Computed values

We ran rev-vdW-DF2 on atomic Zn adsorbed on Rh(111) precovered with 15.9 Zn per nm² (1.01 nm² cell) and found that its net QTAIM charge on the adsorbate is 0.04 e, its change in surface work function after adsorption is -0.25 eV and its wavenumber of the stiffest harmonic adsorbate mode is 92 1/cm.